Computed values

Q: What does HSE06 on r2SCAN geometries give for an O atom (bonded to 4 In; 2.58 Å from the defect) at an O vacancy (charge +2; the missing O was bonded to 4 In; nearest metals In at 2.0 Å, In at 2.3 Å, In at 2.4 Å, In at 2.4 Å and Ga at 3.3 Å) in amorphous In-Ga-Zn oxide (In:Ga:Zn = 3:1:2) (remark: such values missed their lab check; a learned potential made the glass; includes a lasting rearrangement of the glass)?
A: The quadrupole coupling C_Q of ¹⁷O is -3.00 MHz.

Task: estimate the r²SCAN result for B solute at a symmetric Σ11 (113)/[1-10] tilt boundary in BCC Mo (interstitial, 1.01 solute atoms per nm²).
Answer: shortest B-Mo distance 2.20 Å, Bader charge of the B solute -1.15 e and expansion normal to the boundary, relative to the clean one 0.03 Å

Q: What does r²SCAN give for Hf on In's site near the interface of amorphous Al2O3 on amorphous In3GaZn2O8 (2.4 Å into the amorphous In3GaZn2O8 from interface 1) (remark: one site in one model; shallow levels aren't counted)?
A: The stable charge across the gap of amorphous In3GaZn2O8 is 1 e.

Q: What does HSE give for the Ge_Si-O_i associate in beta-trisilicon tetranitride (charge -1, spin 1/2, about C1 symmetry, nucleus: N with 2 Si at 1.71 to 1.78 Å and 1 Ge at 1.82 Å, 2.17 Å from the atom with the most spin) (remark: this charge is never the stable one)?
A: The isotropic ¹⁴N hyperfine coupling a is 8.84 MHz, the axial ¹⁴N hyperfine coupling b (A∥ = a + 2b) is 12.0 MHz, the net spin on the atom (in its Voronoi cell) is 0.201 electrons, the net s spin on the atom (in its PAW sphere) is 0.006 electrons and the net p spin on the atom (in its PAW sphere) is 0.148 electrons.

Task: estimate the LDA result for wurtzite GaN alloyed with Sr and Zr at 25% and 25% of the cation sites, respectively (stress-free, one quasi-random Ga24Sr12Zr12N48 cell, single domain) (remark: not checked against measurements).
Answer: piezoelectric constant e33 1.84 C/m², piezoelectric constant e31 -0.36 C/m², piezoelectric constant e15 -0.39 C/m² and piezoelectric constant e31,f of a clamped film -1.43 C/m²

Q: What does GGA-PBEsol give for a Bi_P center in zinc-blende indium monophosphide (neutral)?
A: The distance from Bi to In (the 4 nearest In) is 2.79 Å and the stretching force constant between Bi and In (the 4 nearest In) is 6.2 eV/Å².

Q: What does r²SCAN give for C1-structure NiSi2(111) with Si termination and one Ni adatom per simulation cell (cut with its top layer 0.78 Å above the next (Ni) layer, 151 Å² surface cell) (remark: not checked against measurements)?
A: The fraction of reflected electrons that keep their in-plane wavevector is 0.94 and the fraction of electrons reflected into another band is 0.24.

Q: What does RPBE give for a 5-atom Ti cluster on bare tetragonal W2N(001), of the β-Mo2N type (unreacted with the surface) (remark: the same calculation in r2SCAN+rVV10 missed its lab check; a larger cell may hold a lower, longer shape; rests on an intact structure that is metastable against reacting with the surface; the surface is metastable, as it has a lower form)?
A: The energy of the heaped or upright form less the flat-lying form is 0.84 eV.

Q: What does a collision-limit estimate on PBE0-D3(BJ) give for the gas-phase reaction AlMe2(NH2) → AlMe2 + NH2 (remark: not checked against measurements)?
A: The log10 of an upper bound on the high-pressure rate constant in s⁻¹ (200 °C) is -29.9, the log10 of an upper bound on the high-pressure rate constant in s⁻¹ (300 °C) is -21.5 and the log10 of an upper bound on the high-pressure rate constant in s⁻¹ (400 °C) is -15.6.

Q: What does GGA-PBEsol give for wurtzite AlN alloyed with Mg and Hf at 16.7% and 16.7% of the cation sites, respectively ((0001) film at +1% biaxial strain, one quasi-random Al32Mg8Hf8N48 cell) (remark: the same calculation in r2SCAN+rVV10 missed its lab check)?
A: The optical permittivity perpendicular to c is 5.22 and the optical permittivity along c is 5.55.

Q: What does r2SCAN+rVV10 give for a C atom (bonded to H, 2 C and Co; one of 5 alike) of intact adsorbed CoCp(CO)2 on a-Al2O3 (7.2 F/nm²) (coverage 0.90 per nm²) (remark: one small patch, and a learned potential made the glass; the surface is metastable, as it has a lower form; a bond of the surface opens)?
A: The bond length C-H is 1.08 Å, the bond length C-C is 1.42 Å, the bond length C-Co is 2.08 Å and the height above the adsorbate-free surface's top heavy atom is 3.0 Å.

Q: What does RPBE//rev-vdW-DF2 give for the decomposition of surface-bound CF2C(O)O to surface-bound CFC(O)O and fluorine adatom on Ir(111)?
A: The activation barrier from the adsorbed reactant is 0.31 eV.

Task: estimate the HSE06 on r2SCAN+rVV10 geometries result for B3-type Ga0.75Sc0.25N with Y at 12.5% cation-site occupancy (stress-free, one quasi-random Ga30Sc12Y6N48 cell) (remark: not checked against measurements).
Answer: highest filled level relative to the wurtzite phase's (aligned at the anions) -0.13 eV and lowest empty level relative to the wurtzite phase's (aligned at the anions) -0.18 eV

Task: estimate the rev-vdW-DF2//r2SCAN+rVV10 result for SiHMe3 adsorbed on bare monoclinic ZrO2(-111) (coverage 0.75 per nm², reacted: split into SiC3H9 (on O) and H (on Zr), 1 Si-H bond opened) (remark: not checked against measurements; other products may be lower).
Answer: reactive adsorption energy from the gas (negative if exothermic) -1.15 eV

Q: What does transition-state theory on rev-vdW-DF2//r2SCAN+rVV10 give for the reaction [C4H9O3P]H* + HfCp2Me2 → [C4H9O3P]Hf(C5H5)2Me* + CH4 (HfCp2Me2 = bis(cyclopentadienyl)dimethylhafnium) at a full inhibitor layer of butylphosphonic acid (bound by BuPO3H2 → PC4H10O3* + ½ H2; 5.4 per nm²), less one molecule per cell, on bare W(110) (1.48 nm² cell, gas at 10 Pa) (remark: not checked against measurements; its electronic state is in doubt; the reference layer relaxed to a lower form; with estimated vibrations)?
A: The Arrhenius activation energy of the reaction from the adsorbed state (250 °C) is 1.90 eV and the log10 of the rate constant of the reaction from the adsorbed state in s⁻¹ (250 °C) is -8.3.

Task: estimate the DD-r2SCAN result for the V_Ga-V_O associate in beta-gallium sesquioxide (in its lowest form at each charge) (remark: not checked against measurements).
Answer: lowest principal value of the elastic dipole (positive if it expands the crystal) (charge -1, Fermi level at the valence band top) -13.0 eV, middle principal value of the elastic dipole (positive if it expands the crystal) (charge -1, Fermi level at the valence band top) 1.2 eV and highest principal value of the elastic dipole (positive if it expands the crystal) (charge -1, Fermi level at the valence band top) 5.3 eV